r2SCAN on HSE06 geometries run on B1 MgO, niobium at the magnesium position (Nb(Mg)), charge +2, spin 1/2, about D4h symmetry, nucleus: O with 1 Nb at 2.00 Å and 5 Mg at 2.18 to 2.27 Å, 2.0 Å from the atom with the most spin, mean of 2 alike finished: quadrupolar coupling constant χ of oxygen-17 = 0.53 MHz, spin density integrated over the atom's Voronoi cell = -0.005 electrons
rev-vdW-DF2//r2SCAN+rVV10 run on GaN(10-10), with one OH on each top Ga and one H on each top N, after adsorbing 2.0 HF per nm², removal of one surface atom as NH3(g), 0.99 nm² cell (remark: not checked against measurements; a rebuilt layer, which a real surface needn't reach; an upper bound) finished: removal energy at the easiest site found, with any ligands taken from the surface = 0.80 eV
B3LYP-D4/C-PCM with no outer waters run on [Ag(C2H8N2)(OH)] species in an aqueous medium, distorted T-shaped, singlet, ligand bound by 2 amine N; ligand, in any protonation state: ethylenediamine finished: maximum harmonic vibrational wavenumber = 3808 cm⁻¹
ωB97M-V/SMD//B3LYP-D4 run on aqueous HF cleaving the Si-Si bond of SiH(NH2)2-SiH3 (silicon-rich nitride, cluster model), extra explicit waters: 3, etchant: 1 M, mechanism: associative (remark: this method missed its lab check) finished: ΔE_elec of the reactant complex vs. separated reactants = -53.4 kJ/mol, ΔE_elec of TS1 (Si-F formation) vs. separated reactants = -52.8 kJ/mol, first-intermediate (adduct) electronic energy relative to the free reactants = -110.2 kJ/mol, relative electronic energy of TS2 (2 H transfers, separated reactants as zero) = -52.9 kJ/mol, electronic energy of the adduct intermediate IM2 with respect to the separated reactants = -61.8 kJ/mol, ΔE‡_elec (separated reactants → TS3, Si–O bond formation) = -56.7 kJ/mol
rev-vdW-DF2//r2SCAN+rVV10 run on LaF3 bulk (P-3c1), etch reaction LaF3(s) + 2 NH3(g) → LaF(NH2)2(g) + 2 HF(g) (remark: only r2SCAN+rVV10 has a lab check's verdict) finished: overall reaction energy per removed atom = 7.02 eV
RPBE on r2SCAN+rVV10 geometries run on one aluminum atom on an unsupported, defect-free monolayer of 1H-MoTe2 (remark: the same calculation in r2SCAN+rVV10 missed its lab check; at its deepest site the atom has taken the place of one Mo, which it pushed off) finished: E_ads at the most favorable site, referenced to the isolated atom, positive for binding = 1.15 eV
PBEsol on r2SCAN geometries run on initially bare β-Si3N4(10-10), then modified (added HF: 6.8 per nm²), recoil ejection of SiF2 from the surface, SiF2 with 2 Si-N bonds to the surface given a translational kick straight out along the normal, its Si starting 2.26 Å under the highest atom, in a 1.32 nm² cell at 0 K (remark: not checked against measurements) finished: frozen-fragment dissociation energy for loss of neutral SiF2 = 8.22 eV
DFT-r2SCAN run on non-crystalline In–Ga–Zn oxide with [In]:[Ga]:[Zn] = 2:1:1, O atom (bonded to 2 In and 1 Ga; 2.23 Å from the defect) at an O vacancy (charge +2; the missing O was bonded to 3 In and 1 Ga; nearest metals In at 2.2 Å, In at 2.3 Å, Ga at 2.4 Å, In at 2.5 Å and In at 3.3 Å) (remark: such values missed their lab check; a learned potential made the glass) finished: ¹⁷O C_Q = 5.63 MHz, electric-field-gradient (EFG) asymmetry η = 0.23
PBEsol ΔSCF on r2SCAN+rVV10 geometries run on bare TiN (100) substrate, W atom (in F5W; bonded to 5 F, and to N of the surface) of the adsorbed product of the step WF6 → WF5* + F*, θ = 0.86 nm⁻² (remark: not checked against measurements; the program warned about the relaxation's electronic state; the product may have lower forms; about the mean of a spin-split line; less sure for a transition metal in a compound) finished: E_B(W 4f7/2) + Φ(adsorbate-free surface) − E_B(W 4f7/2 of W bonded to 6 F in gas-phase WF6) = -9.41 eV
transition-state theory on rev-vdW-DF2//r2SCAN+rVV10 run on clean GaP(110), reaction Te (adatom) + P (top layer) → Te (top layer) + P (adatom) (an adatom's exchange into the top layer), 1.25 nm² cell (remark: not checked against measurements) finished: log k (base 10, s⁻¹), 400 °C = 6.2, log k (base 10, s⁻¹), 550 °C = 7.4, log k (base 10, s⁻¹), 700 °C = 8.3
DFT-r2SCAN run on non-crystalline In-Ga oxide of metal composition In:Ga = 1:1, In atom (bonded to 5 O; 3.67 Å from the defect) at an O vacancy holding one H (charge +1; as H on metal; the missing O was bonded to 2 In and 1 Ga; nearest metals Ga at 1.7 Å, In at 2.2 Å, In at 2.3 Å, In at 3.6 Å and In at 3.7 Å) (remark: not checked against measurements; a learned potential made the glass; without the cell's charged background, about 0.2 eV higher per unit of positive charge; with the core hole its sign may differ) finished: initial-state In 1s core-level binding energy shift relative to the In average in the defect-free film = 0.22 eV, change in the atom's initial-state In 1s binding energy on introducing the defect = 0.25 eV
RPBE//rev-vdW-DF2 run on atomic Cl adsorbate on Si-terminated PtSi(011), indexed with b < a < c, with a preadsorbed F density of 5.1 per nm², lateral cell area: 1.58 nm² (remark: the same calculation in rev-vdW-DF2 missed its lab check on clean surfaces; the surface itself rearranges; the layer rearranges into a higher form than its reference, and a lower one may exist) finished: binding energy to the surface (negative if bound) = -2.36 eV, adsorption energy difference from the bare surface (positive if weaker) = 1.13 eV
DFT-r2SCAN run on crystalline BAs (F-43m) containing 6.25 C_B impurities per hundred B sites (2.3×10²¹ cm⁻³), periodic neutral impurities, r2SCAN lattice of the undoped host, spin-orbit coupling neglected (remark: not checked against measurements) finished: free-electron-to-donor ratio n/N_D = 1
r2SCAN+rVV10//rev-vdW-DF2 run on dissociation of Mo(CO)5* into Mo(CO)4* and CO* on Mo/N-terminated β-Mo2N(001) (remark: this method puts whole depositions too far uphill; a bond is so stretched that an adsorbate may be little more than its pieces; a ligand is bound by another atom than usual) finished: ΔE_r (each adsorbed species calculated separately) = -0.13 eV
optB88-vdW//rev-vdW-DF2 run on bond scission in AlH(CH3)2* to give AlH(CH3)* and CH3* on Al-terminated Al3Ta(110) with a pre-existing I adlayer of 5.7 atoms per nm², lateral cell area: 1.4 nm² (remark: the same calculation in rev-vdW-DF2 missed its lab check on clean surfaces' barriers; the layer rearranges into a higher form than its reference, and a lower one may exist; any barrier to entering the layer is left out; only an estimate, as no saddle converged; further bonds break past the saddle) finished: apparent activation barrier, referenced to the gas-phase reactant = -1.07 eV
PBEsol on HSE06 geometries run on cubic Y2O3 (Ia-3), oxygen–hydrogen defect pair (O(i)–H(i)), charge 0, spin 1/2, about C1 symmetry, nucleus: O with 1 O at 2.23 Å and 4 Y at 2.25 to 2.35 Å, 2.23 Å from the atom with the most spin (remark: this charge is never the stable one) finished: a_iso(¹⁷O) = -46.6 MHz, A_dip(¹⁷O) (A∥ = A_iso + 2A_dip) = -51.2 MHz, quadrupolar coupling constant χ of oxygen-17 = -4.87 MHz, spin density integrated over the atom's Voronoi cell = 0.334 electrons